{"formula": "pristine (110) facet of rutile-type TiO2", "case": "surface Ti atom (bonded to 5 O, and to O of the adsorbate; 1.3 Å below the adsorbate-free surface's top heavy atom; one of 2 alike) beside reacted acetic acid (split into C2H3O2 (on Ti) and H (on O)), coverage 0.87 per nm²", "xc": "r2SCAN on r2SCAN+rVV10 geometries", "remark": "other products may be lower", "Bader atomic charge q(Ti) in the electronic ground state [e]": 2.34}
{"formula": "an extra Ti atom in amorphous Ga2O3", "case": "charge +4, mean over cells' lowest sites", "xc": "r²SCAN", "remark": "a learned potential made the glass", "atoms-in-molecules (AIM) charge on Ti [e]": 2.34, "spin moment of the whole cell (N↑ − N↓) [μ_B]": 0.0}
{"formula": "Mo", "sg": "Im-3m", "case": "cleavage through a sheet of Ti on Mo sites in the (100) plane, 2.52 Ti per nm² or 1 per 4 primitive cells of the plane, neutral cell, cut between atomic planes 1.58 Å apart, with Ti on the relaxed surface after cleaving", "xc": "r²SCAN", "remark": "r2SCAN probably overstates the clean faces' magnetism", "partial charge on titanium from Bader analysis [e]": 0.95, "minimum Ti-Mo distance [Å]": 2.647, "height h_Ti above the highest host surface atom [Å]": 0.13}
{"formula": "Ti(0001) (clean surface)", "case": "surface Ti atom (bonded to 2 H and 11 Ti; 0.3 Å below the adsorbate-free surface's top heavy atom) beside reacted SiMe3(NHSiMe3) (split into C6H12NSi2 (on Ti) and 7 × H (on Ti)), coverage 0.84 per nm²", "xc": "r2SCAN on r2SCAN+rVV10 geometries", "remark": "other products may be lower", "Bader atomic charge q(Ti) in the electronic ground state [e]": 0.29, "QTAIM charge of Ti in the presence of the core hole, including the hole's charge [e]": -0.35}
{"formula": "a-SiO2 functionalized with OH at 4.1 groups/nm²", "case": "Ti atom (in I2Ti; bonded to 2 I, and to 2 O of the surface) of the adsorbed product of the step O-H* + O-TiI3* → (O)2TiI2* + HI (earlier: TiI4 binds at O-H and loses I as HI), coverage 0.69 per nm²", "xc": "r2SCAN on r2SCAN+rVV10 geometries", "remark": "one small patch, and a learned potential made the glass; the surface is metastable, as it has a lower form; the product may have lower forms", "Bader atomic charge q(Ti) in the electronic ground state [e]": 2.00, "QTAIM charge of Ti in the presence of the core hole, including the hole's charge [e]": 1.71, "number of electrons gained by the adsorbate on core-hole formation from Bader analysis, which overestimates the charge transfer": 0.48}